DFT results

r2SCAN gives Si-doped Σ7 (321)[1̄11] symmetric tilt grain boundary in fcc Cu (0.96 nm² per solute atom) (remark: not checked against measurements) a FS segregation energy with the solute in its most stable site on either fracture surface, substitutional site in bulk Cu as zero (negative = bound) of -0.42 eV.